First-principles data

monoclinic C10H6O6 (space group C2/c) by rVV10 (remark: doubtful) -> hole conductivity effective mass (directional harmonic mean) 3.497 m₀
hexagonal Al4C4Si, pressurized to 4.5 GPa by GLLB-SC -> hole conductivity effective mass (directional harmonic mean) 0.850 m₀
Ba4Hf3Se10 (space group I4/mmm) by DFT-r2SCAN -> hole conductivity effective mass (directional harmonic mean) 0.675 m₀
trigonal PtS6Sn2 (space group P-3m1) by DFT (LDA) -> hole conductivity effective mass (directional harmonic mean) 2.218 m₀